First-principles data

We ran PET-OMAD-S (machine-learned potential) on La4PdPSe2 [P2/m] and found that its Debye temperature from elastic constants is 166.8 K.
When BaAuSn [P-6m2] is calculated with r²SCAN (remark: doubtful: it relaxed to a cell whose proportions differ from the given one's by over 8%), the Debye temperature from elastic constants is 141.3 K.
We ran PBEsol on Ba2Sr8Mg [C2/m] and found that its Debye temperature from elastic constants is 128.7 K.
When Ba2SrS3 [P-3m1] is calculated with PBEsol, the Debye temperature from elastic constants is 274.3 K.
We ran r²SCAN on CuAgTlAlS4 [I-4] and found that its Debye temperature from elastic constants is 250.7 K.
When BaCaCdPAs [Cmc21] is calculated with PBEsol, the Debye temperature from elastic constants is 268.5 K.
We ran PBEsol on Sc6SbSe5 [C2/m] and found that its Debye temperature from elastic constants is 349.3 K.
When PbCdSn2Se2S2 [C2/m] is calculated with r²SCAN, the Debye temperature from elastic constants is 213.0 K.